Calculated properties

When the reaction O-H* + Hf(OiPr)4 → O-Hf(OiPr)3* + iPrOH (Hf(OiPr)4 = tetraisopropoxohafnium) at a full inhibitor layer of bis(dimethylamino)dimethylsilane (bound by SiMe2(NMe2)2 + H* → SiC4H12N* + C2H7N; 2.1 per nm²), less one molecule per cell, on amorphous SiO2 surface with an OH density of 4.1 nm⁻² (simulation cell cross-section 1.45 nm²) is calculated with rev-vdW-DF2//r²SCAN+rVV10 (remark: not checked against measurements; an unconfirmed saddle; crowded by its periodic images; one patch of a glass that a learned potential made; the reference layer relaxed to a lower form; the slab has a lower form), the activation barrier (from the adsorbed state) is 0.33 eV.